Computed values

1. Ba12Cl5F19 (space group P-62m): r2SCAN with spin–orbit coupling spin-orbit-induced spin splitting in the valence band 0.00 meV, spin-orbit-induced spin splitting in the conduction band 0.00 meV